## ScInSb2B3N3Te6 (P3)
rev-vdW-DF2 results
magnetic moment: 0.00 μB/atom

## monoclinic CsAl3Te5 (P21/c, no. 14)
r2SCAN+rVV10 results
magnetic moment: 0.00 μB/atom

## tetragonal InAlTe2 (I4/mcm, no. 140)
r2SCAN+rVV10 results
magnetic moment: 0.00 μB/atom

## rhombohedral KIrTe2 (R-3m, no. 166)
r²SCAN results
magnetic moment: 0.00 μB/atom

## cubic NiCuAl2 (Fm-3m, no. 225)
r2SCAN+rVV10 results
magnetic moment: 0.00 μB/atom

## monoclinic Cs2LiAsO3 (P21/m, no. 11)
HSE06 results
magnetic moment: 0.00 μB/atom

## monoclinic ZnAlP2N5 (Cm, no. 8)
r²SCAN results
magnetic moment: 0.00 μB/atom

## rhombohedral Sr6YGa(BO3)6 (R-3, no. 148)
r²SCAN results
magnetic moment: 0.00 μB/atom

## rhombohedral LiGeN (R3m, no. 160)
HSE06+D3 results
magnetic moment: 0.00 μB/atom

## monoclinic Pd7Te3 (C2/m, no. 12)
r²SCAN results
magnetic moment: 0.00 μB/atom

## LaHSe (P63/mmc)
r2SCANh results
magnetic moment: 0.00 μB/atom

## orthorhombic Cs3TlHf2O6 (Ama2, no. 40)
r²SCAN results
magnetic moment: 0.00 μB/atom

## bixbyite-type Fe2O3
r2SCAN+U results
magnetic moment: 0.00 μB/atom
experiment: Fe2O3 (maghemite (γ)): saturation moment per atom 0.5 μB

## orthorhombic Zr2RhIrGeTe (Pmm2, no. 25)
r²SCAN results
magnetic moment: 0.00 μB/atom

## LaTh3C2N2 (R-3m)
r²SCAN results
magnetic moment: 0.00 μB/atom

## tetragonal La3YCr4O16 (P-4, no. 81)
r2SCAN+U results
remark: the magnetic order is undecided
magnetic moment: 0.17 μB/atom